Computed values

monoclinic BiKNaSbZn2 (#8)
functional: PET-OMat-S (machine-learned potential)
atomic volume: 30.6 Å³/atom

monoclinic CdFrI3(001) surface (#12), 12.2-Å-thick slab
functional: PBEsol
ionization energy: 5.82 eV

hexagonal AlGa3SSe3 (#186), Ge_Al defect, substitution level 1/6
functional: TASK
theoretical largest Eg near the Fermi energy: 1.230 eV
theoretical electronic gap between occupied and empty levels: 0.000 eV

tetragonal NbRh (#123), Sb_Rh defect, substitution level 1/16
functional: HSE06
density of electronic states g(E) within roughly 0.4 eV on either side of the Fermi level: 0.601 states/eV per atom

orthorhombic FeO5Ti2 (#63)
functional: r2SCAN+rVV10
theoretical largest Eg near the Fermi energy: 1.233 eV
theoretical electronic gap between occupied and empty levels: 0.386 eV

orthorhombic IrRhSn (#62)
functional: HSE06
atomic volume: 15.7 Å³/atom

rhombohedral CoCu6 (#148)
functional: HSE12s
density of electronic states g(E) within roughly 0.4 eV on either side of the Fermi level: 0.236 states/eV per atom
spin polarization P close to the Fermi level: -4.77 %
maximum local spin moment: 2.034 μB

tetragonal AlGe2LaTi (#119), neutral Ti_Al defect, 25-atom host supercell
functional: HSEsol
density of electronic states g(E) within roughly 0.4 eV on either side of the Fermi level: 0.517 states/eV per atom